At the HSE06 ΔSCF on r²SCAN geometries level, the O atom (of those within 4 Å) whose 1s level changes most at an O vacancy holding one H (charge +1) in amorphous InGaZnO4 (remark: not checked against measurements; a learned potential made the glass; without the cell's charged background, about 0.2 eV higher per unit of positive charge; some sites aren't minima in HSE06; some sites include a lasting rearrangement of the glass) shows a core-level O 1s binding-energy shift (relative to its element's mean in the defect-free film, mean over the 3 sites where it's bonded to 1 In and 3 Zn) of 0.11 eV.